Formula, Case, Method, Remark, Result
rutile (titanium(IV) oxide), "ruthenium dopant on a titanium site, charge +2, spin 1, about C2 symmetry, nucleus: O with 1 Ru at 1.80 Å and 2 Ti at 2.13 Å, 1.8 Å from the atom with the most spin", r²SCAN on HSE06 geometries, -, quadrupole coupling eQVzz/h of ¹⁷O -3.48 MHz; net spin on the atom (in its Voronoi cell) 0.114 electrons
the reaction Pt(cod)* + O* → Pt* + cyclo[CH(O)CH2CH2CHCHCH2CH2CH]* on Pt(111), "cod: 1,5-cyclooctadiene", r²SCAN+rVV10//rev-vdW-DF2, this method puts whole depositions too far uphill, reaction energy (each species adsorbed separately) 1.30 eV
interstitial O near the interface of Al2SiO5 on GaN(0001), "3.1 Å into the amorphous Al2SiO5 from interface 2, the N face, (000-1), of GaN against Al2SiO5, bonded to 1 Al + 1 O at charge +1, bonded to 1 Al + 1 Si at charge -2", HISS, one site in one model; a metastable level in HSE06; the defect moves or rebonds away from this site; the same calculation in HSE06 missed its lab check, transition level above valence band of GaN (0/-1) 2.42 eV
baddeleyite-type hafnium(IV) oxide, "tin-oxygen pair (Sn_Hf–O_i), charge +1, spin 1/2, about C1 symmetry, nucleus: O with 3 Hf at 2.07 to 2.13 Å and 1 O at 2.18 Å, 2.18 Å from the atom with the most spin", r²SCAN on HSE06 geometries, -, quadrupole coupling eQVzz/h of ¹⁷O -2.40 MHz; net spin on the atom (in its Voronoi cell) 0.218 electrons